Computed values

| crystal | space group | method | hole mass (harmonic mean over directions) [m_e] |
|---|---|---|---|
| Al2 Ga3 N4 P1 | No. 8 | r²SCAN | 0.389 |
| Cs1 K1 Li2 Te4 Zr1 | No. 3 | r2SCAN+SOC | 0.768 |
| CdZn5S3Se3 | P3m1 | r²SCAN | 0.396 |
| Cu1 Ga1 S1 Se1 | No. 9 | PBEsol+U | 0.264 |